crystal  space group  system  method  a [Å]  length of lattice vector c [Å]  volumetric mass density [g/cm3]  mean nearest-neighbour (NN) spacing [Å]  minimum first-shell distance around Ga [Å]  d_max from Ga to its first coordination shell [Å]
AlGaIn2O6  P-6m2, #187  at 2 GPa  LDA  3.249  11.82  6.489  1.937  1.876  1.943